First-principles data

Sr2IrBiN (space group P4/mmm) by r2SCAN+rVV10 → reflectance at a wavelength of 450 nm 41 %, reflectance at a wavelength of 550 nm 47 %, reflectance at a wavelength of 633 nm 50 %, reflectance at a wavelength of 650 nm 51 %
GaKSb (space group Pmmn, #59) by r2SCAN+rVV10 → reflectance at a wavelength of 450 nm 44 %, reflectance at a wavelength of 550 nm 43 %, reflectance at a wavelength of 633 nm 43 %, reflectance at a wavelength of 650 nm 42 %
SrMgAu2Al2 (space group P-3m1) by r²SCAN → reflectance at a wavelength of 450 nm 53 %, reflectance at a wavelength of 550 nm 54 %, reflectance at a wavelength of 633 nm 62 %, reflectance at a wavelength of 650 nm 61 %
AlCu2RuSc4 (space group R-3m, #166) by r²SCAN → reflectance at a wavelength of 450 nm 50 %, reflectance at a wavelength of 550 nm 48 %, reflectance at a wavelength of 633 nm 46 %, reflectance at a wavelength of 650 nm 45 %
tetragonal Fe2B (space group I4/mcm) by r²SCAN → reflectance at a wavelength of 450 nm 52 %, reflectance at a wavelength of 550 nm 54 %, reflectance at a wavelength of 633 nm 54 %, reflectance at a wavelength of 650 nm 54 %
BiIn4SnSe8 (space group R3m) by r2SCAN+rVV10 → reflectance at a wavelength of 450 nm 35 %, reflectance at a wavelength of 550 nm 30 %, reflectance at a wavelength of 633 nm 25 %, reflectance at a wavelength of 650 nm 25 %
As4AuCa2Pd3 (space group P-4m2, #115) by r²SCAN → reflectance at a wavelength of 450 nm 32 %, reflectance at a wavelength of 550 nm 46 %, reflectance at a wavelength of 633 nm 59 %, reflectance at a wavelength of 650 nm 62 %
AuBa2In (space group P2_1/m, #11) by r²SCAN → reflectance at a wavelength of 450 nm 36 %, reflectance at a wavelength of 550 nm 48 %, reflectance at a wavelength of 633 nm 51 %, reflectance at a wavelength of 650 nm 52 %